chalcopyrite InLiSe2
functional: PET-OMat-S (machine-learned potential)
average volume per atom: 27.1 Å3/atom